First-principles data

crystal; symmetry; case; functional; average volume per atom [A^3/atom]
Ge₃PbSSe₃; Cm; under uniaxial strain of -1.5% in the [010] direction; r²SCAN; 24.8